| crystal | symmetry | method | theoretical density [g/cm³] | decomposition energy (negative if stable) [meV atom⁻¹] | E_coh per atom [eV/atom] |
|---|---|---|---|---|---|
| In2VO4(AsO4) | Amm2 | r²SCAN | 5.01 | 5 | 4.86 |